Calculated properties

Mg2CdZnO4 [R-3m, rhombohedral] by RPBE (remark: doubtful) → hole effective mass (harmonic mean over directions) 1.171 m_e
Sr3CdNb2O9 [P-3m1] by DFT (PBE) (remark: doubtful) → hole effective mass (harmonic mean over directions) 1.146 m_e
InGaAlP3 [P63mc, hexagonal] by DFT (PBEsol) → hole effective mass (harmonic mean over directions) 0.288 m_e, GH 40.87 GPa, Hill Young's modulus EH 104.3 GPa, elastic modulus C11 136.1 GPa, elastic modulus C12 53.11 GPa
GaAl6N7 [R3m, rhombohedral], (0001) biaxial strain, ε = +1.5% by DFT-LDA → hole effective mass (harmonic mean over directions) 0.822 m_e